Relaxed structures from a DFT study of the reaction Si-H + H2 → Si-H + H2 of one molecule with one Si-H bond in silicon-rich hydrogenated amorphous silicon nitride (SiN:H) with 13% H (modelled as Si52N56H16)

They can include metastable forms, forms that only their symmetry keeps from distorting, and reference structures, such as a clean host or a free molecule. Many lattices were held, and may come from another functional. Learned potentials proposed many of the starting structures, and made any amorphous part.

A cell of the film after the gas was taken out (16 H, 56 N and 52 Si atoms), relaxed in r2SCAN+rVV10:
124
Lattice="11.4863 -0.1544 0.0192 -0.1547 11.3908 0.1011 0.0189 0.1016 11.1727" pbc="T T T"
H 4.114 8.137 0.096
Si 7.363 6.996 0.202
N 4.737 5.679 0.255
Si 5.011 3.927 0.461
Si 2.084 3.313 0.577
H 7.654 5.648 0.719
N 8.918 10.549 0.797
Si 0.821 10.126 0.923
N 1.499 1.717 0.968
H 4.213 10.42 0.961
N -0.087 6.766 1.05
Si 4.709 7.232 1.109
Si 9.391 8.98 1.281
N 6.344 7.69 1.442
N 7.872 1.59 1.518
Si 10.399 5.3 1.735
N 11.053 9.094 1.708
Si 8.109 -0.074 1.91
N 4.737 3.522 2.123
N 2.003 4.015 2.113
Si 4.838 10.864 2.23
Si 0.33 7.84 2.341
N 6.512 10.386 2.284
N 1.745 10.734 2.306
H 7.447 3.91 2.498
Si 1.767 1.023 2.616
H 8.197 5.496 2.58
Si 4.786 1.832 2.733
N 8.623 8.513 2.742
Si 6.912 8.74 2.716
N 1.974 8.082 2.77
Si 7.719 2.535 2.942
Si 0.487 4.251 2.922
Si 3.473 4.542 2.881
N 9.131 5.792 2.85
Si 3.366 6.963 2.905
H 8.711 11.286 3.275
Si 2.278 9.662 3.532
N 3.229 1.494 3.56
N 4.027 9.938 3.563
N 6.261 1.952 3.689
Si 9.306 7.256 3.75
N 11.029 7.27 3.804
N 0.495 1.114 3.9
N 9.123 2.389 3.932
Si 10.895 2.38 4.072
N 6.383 8.487 4.33
N 1.122 5.003 4.376
N 4.005 7.33 4.463
Si 4.767 8.882 4.702
H 6.628 5.919 4.812
H 8.879 2.771 4.85
Si 0.388 6.462 4.923
Si 2.652 4.128 4.961
N 1.374 9.964 5.076
Si 6.302 1.202 5.198
Si 0.849 0.143 5.345
Si 3.191 1.853 5.306
H 6.368 11.122 5.266
Si 6.968 7.238 5.415
N 8.668 7.435 5.361
N 1.605 7.336 5.708
N 10.951 2.889 5.755
H 7.443 1.764 5.948
Si 3.255 6.774 5.895
N 4.8 1.57 5.961
N 10.664 5.931 6.106
N 2.096 0.928 6.312
N 3.155 5.096 6.259
Si 1.113 8.79 6.405
N 4.591 9.242 6.396
N 10.935 0.015 6.468
Si 11.218 4.401 6.684
Si 9.8 7.33 6.683
H 4.99 10.125 6.712
Si 10.765 1.675 6.947
N 10.887 8.668 6.867
N 6.378 7.245 7.076
Si 4.705 7.762 7.324
Si 1.877 5.197 7.446
H 7.698 0.094 7.63
Si 4.993 1.491 7.682
H 10.357 4.258 7.861
H 8.425 4.438 7.87
Si 10.752 10.131 7.854
Si 2.01 1.385 8.025
N 1.893 8.794 8.016
H 5.139 0.071 8.094
N 9.483 1.985 8.074
N 0.512 2.221 8.099
N 6.443 2.292 8.217
N 7.571 4.848 8.243
N 8.986 7.318 8.239
N 3.551 2.184 8.275
Si 7.424 6.578 8.322
Si 7.899 1.341 8.393
Si 2.3 7.169 8.611
N 2.124 4.314 8.893
N 4.936 4.639 8.939
N 4.049 7.338 8.921
Si 6.433 3.821 9.013
Si 1.239 9.997 9.121
Si 3.586 3.59 9.24
N 9.563 10.026 9.206
Si 10.766 2.328 9.284
N 1.887 0.26 9.4
Si 9.624 8.243 9.622
Si 5.01 6.196 9.769
N 6.619 6.871 9.812
N 1.232 6.531 9.9
N 8.081 1.055 10.081
N 10.973 3.842 10.052
Si 1.065 4.775 10.159
H 8.975 5.361 10.265
N 10.789 1.026 10.4
Si 9.269 11.325 10.437
Si 0.216 7.671 10.65
N 1.157 9.181 10.698
N 6.492 3.442 10.782
Si 0.913 0.739 10.872
N 3.634 3.284 10.928
Si 9.567 4.241 11.031
N 8.786 8.066 11.139
Si 7.888 2.444 11.158

A cell of the film with the gas or its products, at a minimum along the reaction's path (18 H, 56 N and 52 Si atoms), relaxed in r2SCAN+rVV10:
126
Lattice="11.4863 -0.1544 0.0192 -0.1547 11.3908 0.1011 0.0189 0.1016 11.1727" pbc="T T T"
H 4.194 8.063 0.105
Si 7.419 6.876 0.204
N 4.782 5.589 0.255
Si 5.061 3.84 0.481
Si 2.128 3.225 0.594
H 7.709 5.524 0.714
N 8.948 10.43 0.754
Si 0.867 10.041 0.934
N 1.543 1.629 0.976
H 4.202 10.424 0.985
N -0.031 6.682 1.052
Si 4.764 7.136 1.113
Si 9.439 8.877 1.272
N 7.814 1.434 1.486
N 6.406 7.55 1.46
Si 10.448 5.219 1.727
N 11.096 9.008 1.713
Si 7.953 11.171 1.947
N 4.809 3.448 2.149
N 2.046 3.912 2.139
N 6.526 10.246 2.233
Si 0.382 7.756 2.345
N 1.791 10.649 2.317
Si 4.881 10.788 2.25
Si 1.851 0.942 2.623
H 7.883 3.74 2.562
H 8.247 5.462 2.555
N 8.668 8.421 2.736
Si 6.955 8.63 2.712
Si 4.906 1.743 2.772
N 9.187 5.72 2.843
N 2.026 7.997 2.776
Si 0.524 4.177 2.931
Si 3.524 4.453 2.891
Si 3.418 6.876 2.908
Si 7.875 2.333 2.952
H 8.709 11.076 3.199
Si 2.329 9.576 3.539
N 3.317 1.416 3.561
N 4.074 9.853 3.568
N 6.381 1.903 3.73
Si 9.364 7.178 3.752
N 11.084 7.195 3.811
N 0.617 1.045 3.93
N 9.284 1.929 3.863
Si 10.98 2.278 4.091
N 6.444 8.445 4.344
H 9.061 1.111 4.44
N 1.166 4.937 4.374
N 4.069 7.246 4.462
Si 4.818 8.804 4.705
H 6.666 5.898 4.772
Si 0.448 6.395 4.931
Si 2.672 4.058 4.962
N 1.438 9.88 5.088
Si 3.215 1.802 5.299
Si 0.936 0.063 5.362
Si 6.261 2.408 5.357
H 8.758 3.934 5.398
H 8.308 4.528 5.422
Si 7.025 7.186 5.417
N 8.727 7.35 5.364
H 6.173 3.873 5.542
N 1.674 7.26 5.712
N 11.027 2.814 5.761
Si 3.319 6.689 5.897
N 4.83 1.662 5.963
H 7.507 1.89 5.957
N 10.741 5.864 6.124
N 2.186 0.835 6.338
N 3.208 5.011 6.26
Si 1.175 8.707 6.414
N 4.654 9.165 6.399
N 10.999 -0.058 6.461
Si 11.278 4.326 6.693
Si 9.86 7.248 6.688
H 5.048 10.053 6.708
N 10.945 8.588 6.866
Si 10.83 1.603 6.951
N 6.438 7.163 7.078
Si 4.764 7.683 7.328
H 7.758 0.049 7.543
Si 1.937 5.109 7.457
Si 5.024 1.409 7.665
H 8.402 4.322 7.773
Si 10.808 10.048 7.848
H 10.411 4.177 7.864
N 1.947 8.708 8.028
Si 2.069 1.291 8.051
N 9.541 1.906 8.07
N 0.571 2.128 8.112
H 5.006 11.362 8.088
N 6.479 2.205 8.208
N 9.04 7.223 8.238
N 3.603 2.069 8.34
N 7.615 4.752 8.256
Si 7.48 6.48 8.322
Si 7.953 1.263 8.361
Si 2.356 7.082 8.617
N 2.176 4.222 8.906
N 4.974 4.544 8.945
N 4.107 7.253 8.924
Si 6.471 3.731 9.021
Si 1.287 9.908 9.131
N 9.609 9.93 9.186
Si 10.817 2.237 9.289
Si 3.633 3.493 9.269
N 1.929 0.164 9.418
Si 9.676 8.146 9.617
Si 5.059 6.102 9.77
N 6.673 6.764 9.814
N 1.285 6.442 9.905
N 8.118 0.952 10.047
N 11.025 3.745 10.066
Si 1.115 4.687 10.168
H 9.01 5.233 10.264
N 10.828 0.93 10.4
Si 9.31 11.226 10.409
Si 0.27 7.585 10.652
N 1.205 9.094 10.708
N 6.533 3.348 10.782
Si 0.952 0.649 10.884
N 3.68 3.2 10.959
Si 9.613 4.13 11.043
Si 7.91 2.324 11.15
N 8.841 7.949 11.136

A cell of the film with the gas or its products, at a minimum along the reaction's path (18 H, 56 N and 52 Si atoms), relaxed in r2SCAN+rVV10:
126
Lattice="11.4863 -0.1544 0.0192 -0.1547 11.3908 0.1011 0.0189 0.1016 11.1727" pbc="T T T"
Si 7.38 6.875 0.143
N 4.76 5.557 0.202
Si 5.029 3.808 0.418
Si 2.11 3.186 0.542
H 7.677 5.529 0.662
N 8.93 10.427 0.74
N 1.518 1.596 0.925
Si 0.831 10.016 0.882
H 4.228 10.335 0.924
N 11.395 6.499 1.036
Si 4.721 7.112 1.052
Si 9.405 8.86 1.223
N 7.877 1.455 1.449
N 6.357 7.571 1.38
Si 10.403 5.179 1.689
N 11.063 8.984 1.663
Si 7.972 11.19 1.96
N 4.749 3.41 2.081
N 2.019 3.9 2.072
N 6.529 10.267 2.232
Si 4.861 10.759 2.195
Si 0.336 7.73 2.299
N 1.763 10.614 2.26
H 7.503 3.787 2.388
Si 1.793 0.901 2.567
H 8.207 5.36 2.551
Si 4.822 1.712 2.708
N 1.983 7.962 2.724
N 8.63 8.394 2.679
Si 6.921 8.622 2.655
Si 3.488 4.429 2.836
N 9.14 5.672 2.808
Si 7.751 2.412 2.853
Si 0.496 4.126 2.866
Si 3.377 6.846 2.851
H 8.74 11.175 3.215
N 3.246 1.388 3.51
Si 2.296 9.541 3.486
N 4.042 9.824 3.513
N 6.303 1.849 3.632
Si 9.311 7.143 3.692
N 11.031 7.171 3.759
N 0.523 0.979 3.85
N 9.153 2.29 3.85
Si 10.923 2.24 4.005
N 1.11 4.895 4.321
N 6.389 8.379 4.27
N 4.005 7.219 4.415
Si 4.776 8.766 4.648
H 8.944 2.79 4.722
H 6.634 5.815 4.722
Si 2.622 4.036 4.909
Si 0.373 6.349 4.872
N 1.401 9.834 5.038
Si 3.166 1.79 5.239
Si 6.35 2.051 5.313
Si 6.969 7.124 5.347
N 8.666 7.329 5.297
Si 0.729 11.406 5.401
H 6.838 3.421 5.638
N 10.971 2.749 5.681
N 1.597 7.203 5.674
H 7.333 1.08 5.847
Si 3.252 6.659 5.846
N 4.782 1.674 5.902
N 10.632 5.797 6.024
N 3.14 4.984 6.219
N 2.138 0.809 6.264
N 4.62 9.133 6.341
Si 1.127 8.662 6.37
N 10.812 11.277 6.515
Si 11.209 4.266 6.599
Si 9.79 7.22 6.618
H 5.053 10.003 6.651
N 10.901 8.537 6.825
Si 10.781 1.545 6.886
N 6.373 7.107 7.004
Si 4.713 7.645 7.264
Si 1.862 5.088 7.411
Si 4.982 1.39 7.601
H 10.314 4.032 7.73
H 8.369 4.305 7.705
H 7.56 11.315 7.721
Si 10.773 10.009 7.803
Si 2.025 1.26 7.983
N 9.498 1.838 8.013
N 0.526 2.094 8.039
N 1.906 8.665 7.986
H 4.964 11.338 8.002
N 6.463 2.162 8.129
N 7.589 4.731 8.202
N 8.948 7.258 8.161
Si 7.915 1.192 8.336
N 3.56 2.043 8.272
Si 7.424 6.465 8.258
H 11.2 5.999 8.48
H 10.573 5.63 8.627
Si 2.332 7.05 8.601
N 2.13 4.192 8.847
N 4.947 4.508 8.884
N 4.079 7.213 8.863
Si 6.447 3.693 8.954
Si 1.249 9.877 9.079
Si 10.784 2.21 9.225
Si 3.594 3.467 9.2
N 9.589 9.913 9.157
N 1.891 0.138 9.356
Si 9.636 8.129 9.56
Si 5.03 6.066 9.715
N 6.634 6.743 9.755
N 8.093 0.934 10.026
N 11.006 3.717 10.011
N 1.369 6.424 9.972
Si 1.108 4.654 10.142
H 9.009 5.237 10.207
N 10.801 0.916 10.352
Si 9.287 11.209 10.385
Si 0.263 7.548 10.624
N 6.503 3.311 10.719
N 1.167 9.076 10.66
Si 0.922 0.624 10.827
N 3.651 3.168 10.888
Si 9.591 4.114 10.981
Si 7.902 2.319 11.096
N 8.804 7.946 11.078
H 4.141 8.118 11.214

A cell of the film after the gas was taken out (16 H, 56 N and 52 Si atoms), relaxed in r2SCAN+rVV10:
124
Lattice="11.4863 -0.1544 0.0192 -0.1547 11.3908 0.1011 0.0189 0.1016 11.1727" pbc="T T T"
H 4.181 8.063 0.098
Si 7.414 6.887 0.201
N 4.782 5.593 0.251
Si 5.059 3.843 0.475
Si 2.125 3.231 0.59
H 7.705 5.537 0.715
N 8.947 10.439 0.762
Si 0.867 10.046 0.933
N 1.542 1.634 0.973
H 4.215 10.413 0.982
N -0.039 6.69 1.052
Si 4.758 7.142 1.108
Si 9.436 8.884 1.272
N 7.829 1.448 1.483
N 6.398 7.567 1.451
Si 10.441 5.226 1.727
N 11.094 9.016 1.711
Si 7.961 11.187 1.961
N 4.803 3.452 2.143
N 2.04 3.917 2.135
N 6.532 10.261 2.249
Si 4.882 10.794 2.249
Si 0.376 7.764 2.345
N 1.788 10.657 2.317
H 7.818 3.765 2.519
Si 1.841 0.951 2.622
H 8.243 5.455 2.568
N 8.664 8.424 2.734
Si 6.952 8.637 2.71
Si 4.895 1.75 2.771
N 2.02 8.005 2.773
Si 7.856 2.365 2.934
Si 0.517 4.183 2.925
Si 3.519 4.459 2.884
N 9.182 5.719 2.852
Si 3.41 6.881 2.903
H 8.724 11.111 3.212
Si 2.327 9.584 3.538
N 3.309 1.424 3.56
N 4.073 9.859 3.567
N 6.375 1.899 3.712
Si 9.356 7.183 3.752
N 11.077 7.203 3.81
N 0.601 1.057 3.926
N 9.248 2.004 3.887
Si 10.963 2.296 4.094
N 6.436 8.428 4.336
N 1.158 4.946 4.368
H 9 1.233 4.516
N 4.055 7.25 4.46
Si 4.815 8.802 4.701
H 6.671 5.869 4.787
Si 0.433 6.398 4.929
Si 2.661 4.071 4.955
N 1.435 9.888 5.088
Si 3.213 1.825 5.291
Si 0.934 0.074 5.358
Si 6.364 2.24 5.379
Si 7.018 7.171 5.414
N 8.718 7.36 5.363
H 6.671 3.66 5.668
N 1.658 7.262 5.713
N 11.022 2.819 5.766
H 7.443 1.391 5.936
Si 3.306 6.697 5.895
N 4.829 1.717 5.956
N 10.715 5.859 6.112
N 2.189 0.849 6.33
N 3.198 5.018 6.256
Si 1.167 8.713 6.412
N 4.654 9.168 6.395
N 11.002 -0.053 6.463
Si 11.264 4.329 6.693
Si 9.85 7.253 6.685
H 5.062 10.05 6.703
N 10.938 8.591 6.866
Si 10.829 1.606 6.953
N 6.431 7.161 7.075
Si 4.759 7.684 7.324
Si 1.927 5.116 7.453
H 7.765 -0.001 7.615
Si 5.021 1.426 7.653
H 8.422 4.333 7.789
Si 10.806 10.053 7.849
H 10.406 4.184 7.871
Si 2.069 1.296 8.047
N 1.943 8.712 8.025
N 9.539 1.902 8.07
N 0.57 2.133 8.113
H 5.004 11.374 8.05
N 6.494 2.205 8.186
N 9.035 7.231 8.237
N 3.604 2.075 8.338
N 7.62 4.758 8.251
Si 7.476 6.486 8.32
Si 7.955 1.249 8.37
Si 2.351 7.086 8.615
N 2.174 4.23 8.901
N 4.977 4.547 8.937
N 4.102 7.253 8.92
Si 6.476 3.732 9.009
Si 1.285 9.912 9.13
N 9.61 9.937 9.191
Si 10.815 2.239 9.289
Si 3.632 3.502 9.263
N 1.929 0.168 9.414
Si 9.673 8.153 9.617
Si 5.058 6.104 9.765
N 6.67 6.771 9.811
N 1.281 6.447 9.904
N 8.122 0.961 10.057
N 11.022 3.749 10.064
Si 1.112 4.691 10.165
H 9.011 5.247 10.26
N 10.829 0.934 10.402
Si 9.311 11.232 10.417
Si 0.265 7.59 10.651
N 1.203 9.098 10.707
N 6.529 3.347 10.771
Si 0.954 0.653 10.881
N 3.677 3.208 10.952
Si 9.61 4.141 11.039
Si 7.913 2.335 11.147
N 8.837 7.959 11.134

A cell of the film with the gas or its products, at a minimum along the reaction's path (18 H, 56 N and 52 Si atoms), relaxed in r2SCAN+rVV10:
126
Lattice="10.9977 -0.0205 -0.093 -0.0211 11.4647 -0.0557 -0.0921 -0.0551 11.6884" pbc="T T T"
N 9.844 7.222 -0.11
N 7.213 10.793 -0.052
H 5.09 0.848 0.09
Si 2.032 4.733 0.095
N 2.988 8.462 0.245
N 1.177 1.154 0.252
Si 5.177 3.775 0.299
Si 8.845 11.166 0.353
N 8.847 1.383 0.923
Si 7.439 5.673 0.884
Si 8.808 8.22 0.95
Si 4.567 8.596 0.942
Si 5.898 11.423 0.874
Si 7.784 2.786 0.99
H 4.439 2.758 1.083
N 8.666 4.314 1.063
Si 1.544 8.326 1.21
N 0.948 9.971 1.183
N 5.768 5.156 1.278
N 3.034 4.815 1.622
N 9.284 9.838 1.562
N 4.903 10.185 1.612
Si 1.096 1.576 1.925
N 8.004 6.992 1.972
N 0.765 3.325 2.072
Si 10.152 4.142 2.132
Si 4.448 5.785 2.185
N 4.323 7.53 2.317
Si 10.768 10.28 2.325
N 10.877 0.534 2.53
N 6.9 2.625 2.535
Si 9.425 1.359 2.57
N 10.277 5.702 2.848
N 1.599 7.765 2.834
Si 6.658 0.94 2.893
Si 2.196 3.947 2.911
Si 4.273 10.937 3.066
N 9.508 2.96 3.192
N 8.261 0.492 3.428
Si 8.681 6.265 3.405
Si 2.717 1.148 3.556
Si 3.167 8.109 3.555
Si 0.689 6.477 3.674
H -0.02 9.632 3.708
Si 7.923 3.309 3.785
N 7.552 4.978 3.896
N 4.6 5.438 3.86
N 3.062 2.816 4.016
N 1.788 5.202 3.954
N 3.532 9.694 4
N 5.522 0.347 4.083
H 6.703 8.292 4.483
Si 6.028 5.134 4.769
Si 3.175 5.681 4.811
N 8.972 7.178 4.87
N 2.276 0.35 5.095
Si 8.466 0.796 5.09
N 2.975 7.324 5.092
N 7.92 2.442 5.292
H 9.868 0.65 5.492
N 5.53 3.629 5.495
Si 3.073 10.354 5.539
Si 3.815 3.222 5.594
Si 10.54 6.595 5.568
Si 7.424 7.598 5.58
H 9.489 9.62 5.733
N 7.436 11.049 5.706
Si 5.84 0.099 5.79
H 10.22 5.191 5.966
N 6.455 6.249 6.045
H -0.05 10.627 5.982
H 0.671 2.192 6.129
N 3.247 4.75 6.184
Si 6.729 2.874 6.443
N 4.544 10.63 6.415
Si 1.801 1.307 6.479
Si 2.224 7.689 6.597
N 2.081 9.388 6.598
Si 8.423 10.057 6.621
N 6.068 1.411 6.926
N 3.244 2.184 6.885
N 0.578 7.189 6.966
N 7.616 8.583 6.97
Si 0.64 10.232 7.194
Si 3.92 5.337 7.644
N 7.084 4.016 7.704
Si 6.243 5.568 7.653
N 1.392 0.233 7.794
N 3.248 6.944 7.782
N 8.873 11.054 7.976
H 8.227 0.341 8.196
H 7.982 3.984 8.185
Si 4.556 10.519 8.183
N 10.673 9.314 8.289
Si 6.901 8.352 8.485
Si 5.602 1.141 8.566
Si 3.659 2.471 8.583
Si 0.015 7.641 8.565
N 5.229 8.925 8.627
H 9.786 6.822 8.708
N 3.494 4.155 8.852
N 6.817 6.679 8.924
Si 2.48 -0.034 9.124
Si 3.991 7.77 9.095
Si 9.404 10.071 9.271
H 6.78 1.269 9.465
N 7.956 9.085 9.643
N 2.664 1.616 9.717
H 0.231 2.638 9.968
N 1.011 7.526 9.99
N 4.5 6.381 10.113
N 1.752 10.36 10.231
Si 2.313 8.692 10.319
Si 3.74 4.86 10.412
H 6.772 2.867 10.473
H 4.711 10.153 10.546
Si 6.145 6.61 10.618
H 9.22 7.042 10.713
Si 1.462 2.37 10.78
H 4.258 10.689 10.813
N 9.948 10.803 10.765
Si 7.225 9.077 11.23
Si 0.652 10.918 11.438
N 6.537 2.937 11.456
Si 0.437 6.779 11.504
N 5.766 8.184 11.459

A cell of the film with the gas or its products, at a minimum along the reaction's path (18 H, 56 N and 52 Si atoms), relaxed in r2SCAN+rVV10:
126
Lattice="10.9977 -0.0205 -0.093 -0.0211 11.4647 -0.0557 -0.0921 -0.0551 11.6884" pbc="T T T"
N 9.769 7.166 -0.09
N 7.142 10.738 -0.03
Si 1.964 4.683 0.125
N 1.109 1.107 0.279
Si 5.093 3.712 0.33
N 2.915 8.398 0.271
Si 8.772 11.112 0.368
Si 5.772 11.357 0.826
N 8.773 1.335 0.922
Si 7.36 5.622 0.907
Si 7.706 2.733 0.991
Si 8.732 8.165 0.968
Si 4.492 8.535 0.964
H 4.361 2.686 1.112
N 8.585 4.262 1.068
Si 1.47 8.273 1.237
N 0.88 9.921 1.213
N 5.692 5.097 1.3
N 9.213 9.779 1.578
N 4.818 10.123 1.627
N 2.963 4.758 1.65
Si 1.015 1.522 1.955
N 7.929 6.937 1.992
N 0.689 3.271 2.1
Si 10.075 4.087 2.144
Si 4.375 5.729 2.21
N 4.251 7.473 2.343
Si 10.691 10.224 2.347
N 10.788 0.479 2.545
N 6.812 2.583 2.534
Si 9.335 1.304 2.57
Si 6.544 0.903 2.874
Si 2.121 3.892 2.938
N 10.201 5.645 2.868
N 1.526 7.71 2.86
Si 4.19 10.88 3.08
N 9.422 2.903 3.195
N 8.149 0.438 3.404
Si 8.607 6.21 3.426
Si 2.637 1.092 3.587
Si 3.095 8.055 3.581
H 10.9 9.563 3.641
Si 0.614 6.421 3.697
Si 7.84 3.253 3.79
N 7.476 4.923 3.913
N 4.525 5.382 3.885
N 2.986 2.761 4.043
N 1.714 5.147 3.981
N 3.465 9.639 4.03
N 5.441 0.293 4.09
H 6.631 8.24 4.503
Si 5.955 5.08 4.791
Si 3.101 5.628 4.837
N 8.899 7.123 4.891
N 2.209 0.297 5.131
Si 8.376 0.727 5.068
N 2.903 7.27 5.118
N 7.841 2.376 5.289
H 9.787 0.576 5.441
N 5.458 3.573 5.514
Si 3.744 3.17 5.619
Si 10.467 6.541 5.593
Si 7.351 7.545 5.599
Si 3.007 10.3 5.572
N 7.364 10.979 5.704
Si 5.77 0.04 5.804
H 9.436 9.566 5.758
H 10.144 5.139 5.995
H 10.88 10.6 5.953
N 6.38 6.198 6.064
H 0.601 2.123 6.185
N 3.177 4.699 6.21
Si 1.744 1.249 6.523
Si 6.665 2.815 6.452
N 4.475 10.581 6.456
Si 2.154 7.636 6.624
N 2.008 9.336 6.623
Si 8.358 10.003 6.635
N 6.014 1.349 6.941
N 3.184 2.134 6.913
N 0.508 7.134 6.991
N 7.548 8.529 6.99
Si 0.584 10.191 7.24
N 7.018 3.964 7.709
Si 3.852 5.287 7.67
Si 6.174 5.514 7.671
N 1.362 0.177 7.848
N 3.185 6.897 7.809
N 8.803 10.998 7.991
H 8.16 0.288 8.207
H 7.909 3.929 8.199
Si 4.513 10.465 8.232
N 10.612 9.265 8.321
Si 6.84 8.297 8.508
Si 5.547 1.089 8.582
Si 3.607 2.42 8.61
Si -0.052 7.589 8.591
H 9.72 6.769 8.734
N 5.172 8.877 8.674
N 3.431 4.103 8.879
N 6.749 6.623 8.944
Si 3.927 7.722 9.126
Si 2.428 11.376 9.129
Si 9.337 10.021 9.293
H 8.588 2.285 9.443
H 6.718 1.206 9.486
H 9.289 2.497 9.593
N 7.893 9.031 9.664
N 2.634 1.565 9.764
H 0.234 2.619 9.98
N 0.943 7.473 10.016
N 4.431 6.326 10.138
Si 2.249 8.637 10.349
N 1.704 10.308 10.276
Si 3.669 4.808 10.438
H 6.685 2.845 10.489
Si 6.074 6.562 10.64
H 9.146 6.983 10.732
Si 1.433 2.322 10.819
N 9.883 10.752 10.786
Si 7.148 9.026 11.247
N 6.44 2.856 11.472
Si 0.363 6.728 11.529
N 5.687 8.139 11.477
Si 0.587 10.868 11.467
H 4.832 0.541 11.591
